GaAl2N2P (space group Cm), +2.4% biaxial strain in the (100) plane | PET-OMat-S (machine-learned potential) | energy relative to the unstrained cell: 13.46 meV/atom | mean in-plane stress, positive in tension: 6.269 GPa
ordered Cd0.25Zn0.75Se (space group R3m, No. 160), under biaxial strain of -1.2% in the (11-20) plane | Stillinger-Weber (force field) | energy relative to the unstrained cell: 2.435 meV/atom | mean in-plane stress, positive in tension: -1.373 GPa
InAlPAs (space group Pmm2, No. 25), +3% biaxial strain in (001), no Poisson relaxation | rSCAN | energy relative to the unstrained cell: 20.49 meV/atom | mean in-plane stress, positive in tension: 4.291 GPa
FePd2Cu (space group P4/mmm), +1.5% uniaxial strain along [001], other dimensions held | MACE-MPA-0 (machine-learned potential) | energy relative to the unstrained cell: 2.015 meV/atom | uniaxial stress, positive in tension: 2.942 GPa